Calculated properties

crystal & symmetry & case & theory & remark & result \\
\hline
VPd$_2$ & Immm & ε$_{biax}$ = -2% in the (010) plane & PET-MAD-S 1.6 (machine-learned potential) & - & E$_{strain}$ 6.974 meV per atom; mean in-plane stress (negative in compression) -4.143 GPa \\
Hf3Cu2AgS8 & R-3m & - & r2SCAN & - & ρ 6.059 g/cm³; average distance from each atom to its closest neighbor 2.372 Å; a-axis lattice constant 7.366 Å; length of lattice vector c 17.97 Å; mean distance d$_{avg}$ of the 6 nearest atoms from the Hf site 2.551 Å \\
NbMnRuGa & F-43m & - & r2SCAN+rVV10 & doubtful & volume 15 Å^3/atom \\
TiRhCoGe & R3m & - & PET-OMat-S (machine-learned potential) & - & G$_{Hill}$ 68.95 GPa; E$_{Hill}$ 184.0 GPa; C$_{11}$ 284.4 GPa; C$_{12}$ 140.1 GPa; C$_{13}$ 130.2 GPa; C$_{33}$ 293.8 GPa \\